Simulation summary

crystal; space group; system; functional; remark; largest single-site spin moment (m_max) [μB]
K2HTiF7; P2_1/m, No. 11; oxygen replacing fluorine (OF) (site 2 of 5), 1-in-28 replacement; DFT (r2SCAN); doubtful: the result may have an error that comes from the set-up or the analysis; 0.689